Simulation summary

[PBE] rhombohedral GeBiSbTe₄ (R3m) (remark: doubtful: it includes the strain energy of another functional's geometry): ΔH_f = -0.15 eV/atom
[PBE] monoclinic Zr₄Ti₂NbMoSi₈ (Cm): D(E) averaged from about 0.4 eV below to about 0.4 eV above E_F = 0.487 states/eV per atom, ΔE_mix vs. Pm Zr₂TiMoSi₄ and Pm Zr₂TiNbSi₄ = 0.843 meV/atom
[PBEsol] AlInGa4P4As2 (Cm), (010) surface, 11.9 Å film: surface energy σ = 0.83 J/m2
[revPBE+D3(BJ)] BiSb3Se3Te3 (Pm) (remark: doubtful: the gap is so narrow that the bands may be inverted): hole conductivity effective mass (directional harmonic mean) = 0.216 m_0